Crystal, Space group, Method, Remark, Energy of mixing from Hf2BN and Sn2BN in the Cmcm structure [meV/atom]
monoclinic B4Hf5N4Sn3, "Cm, no. 8", MS0, doubtful: it includes the strain energy of another functional's geometry, -54.78